Calculated properties

YClBr2 (C2/m), +2.25% biaxial strain in the (001) plane | rVV10 | wavenumber of the lowest-lying optical phonon at the Brillouin zone centre (negative if imaginary): 37.75 cm⁻¹
Sc₆SiGeC₂ (Fm-3m, No. 225) | r²SCAN (remark: without LO-TO splitting) | maximum zone-center phonon frequency (no LO-TO splitting): 584 cm⁻¹
MgK₂ZnH₂F₄ (I4/mmm, No. 139) | HSE06 (remark: doubtful: the cell and its end members may not have kept one structure) | mixing enthalpy with respect to Fm-3m MgK₂ZnF₆ and Fm-3m MgK₂ZnH₆: -32.90 meV/atom
Ca₂Al₂In intermetallic (Immm, No. 71) | PET-MAD-S 1.6 (machine-learned potential) | wavenumber of the lowest-lying optical phonon at the Brillouin zone centre (negative if imaginary): 65.91 cm⁻¹
SnSi₂Ge₃ (I-4m2, No. 119), +2% uniaxial strain along [001] | WC | cell volume per atom: 23.8 Å3/atom
SnS3 (P4/mmm) | HSE06 | calculated band-gap energy: 0.00 eV
Pb7Sn3 (C2/m), +2% biaxial strain in the (001) plane, other dimensions held | PET-OMAD-S (machine-learned potential) (remark: without LO-TO splitting) | maximum zone-center phonon frequency (no LO-TO splitting): 70 cm⁻¹
barium gallium oxide (Ba₃GaO) (Pm-3m, No. 221) | PBEsol | wavenumber of the lowest-lying optical phonon at the Brillouin zone centre (negative if imaginary): 13.98 cm⁻¹